Computed values

mBEEF predicts that a substitutional Pb impurity at the Al site (site 1 of 2) in trigonal AlGa3P4 in P3m1 (1 in 6) (remark: doubtful) has a total spin magnetic moment of the cell of 0.125 μ_B and a maximum site-projected spin moment of 0.017 μ_B.
DFT (LDA) gives a substitutional Fe impurity at the Ga site in chalcopyrite GaAgSe2 in I-42d (10% Fe) a total spin magnetic moment of the cell of 4.999 μ_B and a maximum site-projected spin moment of 3.591 μ_B.
r²SCAN+rVV10 gives a neutral I-on-Te antisite in K2TeBr4I2 in C2/m (36-atom cell) a total spin magnetic moment of the cell of 1 μ_B and a maximum site-projected spin moment of 0.305 μ_B.
rVV10 predicts that N substituting for O in H3OBr in R3m (1 in 9) has a total spin magnetic moment of the cell of 1 μ_B.
BEEF-vdW gives Re substituting for In in zinc-blende InAs in F-43m (3.7% Re) (remark: doubtful) a total spin magnetic moment of the cell of 0.481 μ_B and a maximum site-projected spin moment of 0.168 μ_B.
MVS gives a neutral missing Mg atom (site 1 of 2) in monoclinic Zn2Mg2Se3Te in Cm (32-atom cell) (remark: doubtful: the moment doesn't fit the electron count, so bands are partly filled on this k-mesh) a total spin magnetic moment of the cell of 1.641 μ_B and a maximum site-projected spin moment of 0.449 μ_B.
DFT-HSE06 predicts that a neutral missing Pt atom in tetragonal NiPtFe2 in I4/mmm (32-atom cell) (remark: doubtful) has a total spin magnetic moment of the cell of 59.53 μ_B.
DFT-PBEsol gives a substitutional Li impurity at the Pt site in monoclinic PtRb2Te2 in C2/m (1 in 7) (remark: doubtful) a total spin magnetic moment of the cell of 0.367 μ_B and a maximum site-projected spin moment of 0.047 μ_B.
DFT-PBEsol gives a substitutional Ti impurity at the Y site in tetragonal YBaF5 in P4/mmm (1 in 4) a total spin magnetic moment of the cell of 0.999 μ_B and a maximum site-projected spin moment of 0.912 μ_B.
DFT-r2SCAN gives a neutral Mg vacancy in MgY2O4 in Imma (28-atom cell) a total spin magnetic moment of the cell of 2 μ_B and a maximum site-projected spin moment of 0.463 μ_B.
vdW-DF gives a substitutional As impurity at the O site (site 1 of 4) in orthorhombic CaGe2O5 (1 in 20) a total spin magnetic moment of the cell of 1 μ_B and a maximum site-projected spin moment of 0.580 μ_B.
TASK predicts that a neutral Al interstitial in trigonal Al4In2P5Sb in P3m1 (36-atom cell) (remark: doubtful: the moment doesn't fit the electron count, so bands are partly filled on this k-mesh) has a total spin magnetic moment of the cell of 0.556 μ_B and a maximum site-projected spin moment of 0.061 μ_B.
HISS gives a neutral Mo-on-S antisite (site 4 of 8) in ZrNb2MoS8 in P3m1 (36-atom cell) (remark: doubtful: a label or description may not fit the structure that was computed) a total spin magnetic moment of the cell of 1.018 μ_B and a maximum site-projected spin moment of 2.218 μ_B.
PBEsol+SOC gives a substitutional Ti impurity at the Ru site in rhombohedral TlRuF6 in R-3 (1 in 4) a total spin magnetic moment of the cell of 7.969 μ_B, a maximum site-projected spin moment of 1.911 μ_B and a largest absolute orbital contribution to an atom's magnetic moment of 0.035 μ_B.
DFT-PBEsol predicts that a substitutional Se impurity at the Ni site in cubic Ni2GeO4 in Fd-3m (25% Se) (remark: doubtful) has a total spin magnetic moment of the cell of 0.243 μ_B and a maximum site-projected spin moment of 0.071 μ_B.
PBEsol+SOC gives Ge substituting for Al in CoAl2S4 in I41/amd (1 in 8) (remark: not the ground state) a total spin magnetic moment of the cell of 10.99 μ_B, a maximum site-projected spin moment of 2.154 μ_B and a largest absolute orbital contribution to an atom's magnetic moment of 0.180 μ_B.
LDA+U predicts that a substitutional Nb impurity at the Si site (site 2 of 4) in triclinic SiO2 in P1 (1 in 16) has a total spin magnetic moment of the cell of 1 μ_B and a maximum site-projected spin moment of 0.726 μ_B.
DFT (LDA) predicts that a substitutional Pb impurity at the Cr site in monoclinic GaCrSe3 in Cc (1 in 6) has a total spin magnetic moment of the cell of 14 μ_B and a maximum site-projected spin moment of 3.325 μ_B.
DFT-HSE06 predicts that a substitutional Br impurity at the S site in tetragonal UPS in P4/nmm (12.5% Br) has a total spin magnetic moment of the cell of 18.25 μ_B and a maximum site-projected spin moment of 2.023 μ_B.
DFT-PBEsol predicts that a substitutional Sn impurity at the Ni site in trirutile-type Ta2NiO6 (1 in 4) has a total spin magnetic moment of the cell of 4 μ_B and a maximum site-projected spin moment of 1.296 μ_B.
DFT-r2SCAN gives a neutral missing Ba atom in rhombohedral BiScBa2O6 in R-3 (30-atom cell) (remark: doubtful) a total spin magnetic moment of the cell of 1.997 μ_B.
HSE12s predicts that a substitutional P impurity at the O site (5-fold site) in trigonal Ru2Ba3KO9 in P-3m1 (1 in 18) (remark: not the ground state) has a total spin magnetic moment of the cell of 9 μ_B and a maximum site-projected spin moment of 1.694 μ_B.
DFT-HSE06 gives In substituting for Cd (site 1 of 2) in MgCd3Te4 in I-42m (1 in 12) (remark: doubtful) a total spin magnetic moment of the cell of 1 μ_B.
DFT-PBEsol predicts that a substitutional Hg impurity at the Tl site in orthorhombic CdTlCl3 in Imma (1 in 6) has a total spin magnetic moment of the cell of 1 μ_B and a maximum site-projected spin moment of 0.416 μ_B.